Simulation summary

CaAlAsO (space group P6_3mc) (at 300 K) was studied in r2SCAN, where its 50% quantile of the κL-weighted phonon frequency distribution for a 100 nm grain size equals 99 cm-1 and its 90% quantile of the κL-weighted phonon frequency distribution for a 100 nm grain size equals 186 cm-1.